DFT results

Compound & System & Method & Remark & Result \\
\hline
diamond(111) slab whose top C atoms each bear a single H & O atom (in ClMoO2; bonded to Mo; one of 2 alike) of the adsorbed product of the step C-H* + MoO2Cl2 → C-MoO2Cl* + HCl, surface coverage 1.14 nm⁻² & r²SCAN ΔSCF on r²SCAN+rVV10 geometries & not checked against measurements; the product may have lower forms & initial-state part of the O 1s shift (relative to O bonded to Mo in gaseous MoO2Cl2) -1.32 eV \\
hexagonal La2O3 with a bare (0001) surface & O atom (bonded to C, and to La of the surface; one of 3 alike) of intact adsorbed Mo(CO)6, surface coverage 0.83 nm⁻² & r²SCAN ΔSCF on r²SCAN+rVV10 geometries & its lab check passed, but had no case like this; the substrate's O line converged slowly; a bond of the surface opens & initial-state part of the O 1s shift (relative to the substrate's own line) 3.59 eV \\
bare In0.5Ga0.5As(110) surface & O atom (bonded to H and C) of intact adsorbed acetic acid, surface coverage 0.69 nm⁻² & r²SCAN ΔSCF on r²SCAN+rVV10 geometries & not checked against measurements; the alloy is an ordered stand-in & initial-state part of the O 1s shift (relative to O bonded to H and C in gaseous AcOH) 1.08 eV \\
aminated monoclinic HfO2(001), with 3.8 bridging NH2 and 3.8 bridging OH per nm² & O atom (bonded to Ru; one of 3 alike) of intact adsorbed RuO4, coverage 0.95 per nm² & r²SCAN ΔSCF on r²SCAN+rVV10 geometries & its lab check passed, but had no case like this; the surface is metastable, as it has a lower form & initial-state part of the O 1s shift (relative to the substrate's own line) 3.10 eV \\
adsorbate-free wurtzite-type ZnO(10-10) & surface O atom (bonded to 2 Zn, and to Cl of the adsorbate; level with the adsorbate-free surface's top heavy atom) beside reacted ClF3 (split into ClF2 (on O and Zn) and F (on Zn)), surface coverage 0.75 nm⁻² & r²SCAN ΔSCF on r²SCAN+rVV10 geometries & its lab check passed, but had no case like this; other products may be lower & initial-state part of the O 1s shift (relative to the substrate's own line) 2.64 eV \\
bare InP(110) surface & O atom (bonded to Ru, and to In of the surface; one of 2 alike) of intact adsorbed RuO4, surface coverage 0.68 nm⁻² & r²SCAN ΔSCF on r²SCAN+rVV10 geometries & not checked against measurements; partly dissociated, with a bond stretched by over 18%; at best metastable, as a reacted form is lower & initial-state part of the O 1s shift (relative to O bonded to Ru in gaseous RuO4) -1.79 eV \\
SiO2/4H-SiC(1-100) & O atom (bonded to 1 C at 1.34 Å and 1 Si at 1.64 Å with an angle of 139°; bonded to the added C; 1.3 Å into the amorphous SiO2 from the interface) at interstitial C (charge -1; spin moment 1 μB; 1.2 Å into the amorphous SiO2 from the interface) in a stack & PBEsol ΔSCF on HSE06 geometries & atoms' shifts narrowly missed their lab check; one small model of the interface & initial-state part of the O 1s shift (relative to the mean line inside the amorphous SiO2 without the defect) -0.02 eV; final-state (screening) part of the O 1s shift (relative to the mean line inside the amorphous SiO2 without the defect) -0.70 eV \\
bare AlN(10-10) surface & O atom (in C12H10Co2O6; bonded to C; 2.8 Å above the adsorbate-free surface's top heavy atom) of reacted dicobalt hexacarbonyl tert-butylacetylene (rearranged), surface coverage 0.59 nm⁻² & r²SCAN ΔSCF on r²SCAN+rVV10 geometries & not checked against measurements; other products may be lower & initial-state part of the O 1s shift (relative to O bonded to C in gaseous CCTBA) -0.02 eV \\